Crystal	Space group	System	Theory	Remark	Result
anatase TiO2	I41/amd	interstitial Cu	G0W0@r²SCAN + r²SCAN relaxation energies	a lower state may be missing; less sure for a partly filled d or f shell; the host's gap is unsure; not converged with the cell's size; not checked against measurements	transition level above valence band (+3/+2) 1.20 eV
Cd on Sn's site in free-standing monolayer 1T-SnS2	-	-	rev-vdW-DF2	such values missed their lab check	transition level above valence band (+1/0) 0.31 eV; transition level below conduction band (+1/0) 1.18 eV; transition level relative to the vacuum level (+1/0) -6.64 eV; transition level above valence band (0/-2) 1.30 eV; transition level below conduction band (0/-2) 0.19 eV; transition level relative to the vacuum level (0/-2) -5.65 eV